reaction between surface-bound N2H4 and one chlorine adatom to give NH2NH and HCl, both adsorbed, on the N-terminated (10-11) face of epsilon-phase TaN by harmonic transition-state theory on RPBE//rev-vdW-DF2 (remark: probably too high; only an estimate, as no saddle converged; a reactant or product has no intact minimum) -> log10 of the forward reaction rate per site in s⁻¹ at unit coverages and 200 °C -1.7, log10 of the forward reaction rate per site in s⁻¹ at unit coverages and 300 °C 1.3, log10 of the forward reaction rate per site in s⁻¹ at unit coverages and 400 °C 3.5
Ru(C2H5)(ads) → Ru(CH3CH)(ads) + H(ads) on the Ru(10-11) surface by harmonic transition-state theory on r2SCAN+rVV10//rev-vdW-DF2 (remark: the same calculation in rev-vdW-DF2 missed its lab check on barriers) -> log10(k_f/s⁻¹) at 200 °C 7.2, log10(k_f/s⁻¹) at 300 °C 8.0, log10(k_f/s⁻¹) at 400 °C 8.6, log10 of the reverse rate constant in s⁻¹ at 300 °C, per site at unit coverages 5.2
beta-gallium(III) oxide [C2/m], As replacing O, charge 0, spin 1/2, on the O site with 3 Ga at a mean 1.91 Å, about Cs symmetry, nucleus: O with 3 Ga at 1.86 to 1.95 Å, 2.81 Å from the atom with the most spin, mean of 2 alike by DFT-HSE06 (remark: this charge is never the stable one) -> smallest-magnitude principal value of the ¹⁷O hyperfine tensor -32.7 MHz, oxygen-17 hyperfine interaction tensor eigenvalue with the middle absolute value -33.3 MHz, ¹⁷O principal hyperfine coupling constant (largest in magnitude) -61.9 MHz, core correction A_1c to the ¹⁷O Fermi-contact hyperfine coupling 7.34 MHz
interstitial O in a-InGaZnO4 at a reduced density of 5.24 g/cm³, at a site where it rests at charge 0 as a peroxide ion, with O bonded to Ga at 1.93 Å, Zn at 2.25 Å, In at 2.48 Å, and O bonded to Zn at 2.11 Å, In at 2.15 Å, Zn at 2.38 Å, Fermi level at the conduction band minimum, against ½O2 by HISS (remark: a learned potential made the glass; not checked against measurements, and a related check on crystals missed; one site in one model) -> formation energy at charge 0 0.64 eV, formation energy at charge -2 -2.51 eV